Computed values

DFT (PBEsol) run on β-Nb2C, tungsten at the niobium position, 1 in 18 finished: mean density of states in a window of roughly ±0.4 eV centred on EF = 0.447 states/eV per atom
DFT (PBEsol) run on CaNi2SiAs in I4mm, Ga substituting for As, 1 in 5 finished: mean density of states in a window of roughly ±0.4 eV centred on EF = 0.603 states/eV per atom
hybrid DFT (HSE06) run on Rh3NiAl4 in P4/mmm, neutral Al-on-Ni antisite, 32-atom cell finished: mean density of states in a window of roughly ±0.4 eV centred on EF = 0.219 states/eV per atom
HSE12s run on Mo2RuAl5 in P4/mmm, neutral aluminum-on-molybdenum antisite (next to 12 Al), 32-atom cell finished: mean density of states in a window of roughly ±0.4 eV centred on EF = 0.430 states/eV per atom
DFT (r2SCAN) run on Cu8Ge in I4/mmm finished: mean density of states in a window of roughly ±0.4 eV centred on EF = 0.305 states/eV per atom
DFT (PBEsol) run on Ni12AlAs3 in P4/mmm finished: mean density of states in a window of roughly ±0.4 eV centred on EF = 0.766 states/eV per atom, polycrystalline shear modulus in the Voigt-Reuss-Hill approximation = 85.29 GPa, Hill Young's modulus EH = 225.3 GPa, C11 = 301.8 GPa, C12 = 163.5 GPa, C13 = 165.6 GPa
HSEsol run on ordered Sr0.25Ca0.75Au in P4/mmm, neutral calcium vacancy (site 1 of 3), 32-atom cell finished: mean density of states in a window of roughly ±0.4 eV centred on EF = 0.532 states/eV per atom
HSE12s run on Y2MnPt3Al4 in P-4m2, neutral platinum vacancy (5-fold site), 30-atom cell finished: mean density of states in a window of roughly ±0.4 eV centred on EF = 0.484 states/eV per atom, degree of spin polarisation around EF = -2.88 %, total spin moment ms of the cell = 11.65 μ_B, largest atomic spin magnetic moment = 4.354 μ_B
r2SCAN+SOC run on Nb6WRh in Pm-3 finished: mean density of states in a window of roughly ±0.4 eV centred on EF = 0.941 states/eV per atom
TM run on CoCuAl6 in Pmmm, neutral cobalt vacancy, 32-atom cell finished: mean density of states in a window of roughly ±0.4 eV centred on EF = 0.430 states/eV per atom
SOGGA run on Mg2Ir5ZnB2 in P4/mbm, platinum at the iridium position (14-fold site), 1 in 20 finished: mean density of states in a window of roughly ±0.4 eV centred on EF = 0.374 states/eV per atom
HSE12 run on YAu6Al in C2/m, neutral aluminum vacancy, 32-atom cell finished: mean density of states in a window of roughly ±0.4 eV centred on EF = 0.264 states/eV per atom